{"formula": "AlN6Sc5", "sg": "P-3m1", "case": "yttrium-on-scandium substitution (Y(Sc)) (site 3 of 3), 1 in 20", "xc": "SevenNet-l3i5+D3(BJ) (machine-learned potential)", "substitution energy E_sub [eV]": 1.29}
{"formula": "Ni2H", "sg": "P-3m1", "case": "neutral Ni vacancy, 27-atom cell, Ni-rich", "xc": "SevenNet-0 (machine-learned potential)", "formation energy [eV]": 0.76}